Calculated properties

| Compound | Space group | Case | Theory | Remark | m$_e$* [m0] |
|---|---|---|---|---|---|
| monoclinic Ba$_2$CPNIBr | Pm | - | HLE17 | doubtful | 2.06 |
| orthorhombic CaGa$_2$Se$_2$Te$_2$ | Cccm | (001)-plane biaxial strain: +3.6% | DFT-r2SCAN | - | 0.37 |